Computed values

Pb6STe2Se3 (space group C2/m) was studied in HSE06, where its Pb₆STe₅–Pb₆SSe₅ mixing energy (C2/m endmembers as reference) equals 3.155 meV atom⁻¹.